DFT results

When Au (Fm-3m) is measured, the shear modulus is 28 GPa (hard), the Young's modulus is 78 GPa (293 K), the C11 is 186 GPa (fcc, single crystal, 298 K) and the C12 is 157 GPa (fcc). Calculations on fcc gold with DFT-PBE yield a DOS within ~0.2 eV of EF of 0.292 states/eV per atom, a mean Fermi speed of 13.28 10⁵ m/s, an isotropic shear modulus μ (Hill approximation) of 18.24 GPa, a Young's modulus (Voigt–Reuss–Hill average) of 52.44 GPa, an elastic stiffness c11 of 154.1 GPa and an elastic stiffness c12 of 132.7 GPa. With SCAN, we obtain for Hf₂TiTaN₄ in P2/m, monoclinic a theoretical energy band gap of 0.00 eV. Calculations on TiSiGe in C2/m (+2.4% biaxial strain in the (001) plane) with DFT (LDA) yield a DOS within ~0.4 eV of EF of 0.355 states/eV per atom, an E_strain of 13.12 meV atom⁻¹ and an average in-plane stress (σxx + σyy)/2 (tensile > 0) of 5.686 GPa. Calculations on B4P2AsSb in Pmm2 (+2% uniaxial strain along [001], other dimensions held) with MACE-MPA-0 (machine-learned potential) (remark: without LO-TO splitting) yield a maximum zone-center phonon frequency (no LO-TO splitting) of 526 cm⁻¹. With DFT-PBE, we obtain for Mg₂TiGeS₆ in R3, rhombohedral a mean atomic volume of 19.6 Å3/atom. With PBE+D3(BJ), we obtain for montroydite (HgO) in Pnma (+1.5% shear strain between [001] and [100]) an average distance from each atom to its closest neighbor of 2.066 Å, a minimum first-shell coordination distance d_min of Hg of 2.064 Å and a distance from mercury to the furthest atom in its first coordination sphere of 2.074 Å. With DFT-PBEsol, we obtain for RuNbO₄ in Cmmm, orthorhombic (+2.4% biaxial strain in the (100) plane, other dimensions held) a net magnetization of 0.05 μB per atom. With PET-OMAD-S (machine-learned potential), we obtain for Si5C3Ge2 in R3m a lowest optical phonon frequency at Γ (imaginary shown as negative) of 72.13 cm⁻¹. With WC, we obtain for vanadium(II) oxide in R3̄m, rhombohedral a theoretical energy band gap of 0.59 eV. Calculations on kochkarite (PbBi₄Te₇) (+2.4% uniaxial strain along [11-20]) with GFN1-xTB (tight binding) yield an E_strain of 1.809 meV atom⁻¹ and an applied uniaxial stress (σ > 0 for tension) of 0.820 GPa. With rVV10, we obtain for ZrPtS₄ in P2/m, monoclinic (remark: doubtful) a hole effective mass mh* harmonically averaged over directions of 0.607 m_0. Calculations on Na₂CdPb in F4̄3m, cubic with PET-MAD-S 1.6 (machine-learned potential) yield a bulk modulus B0 of 27 GPa.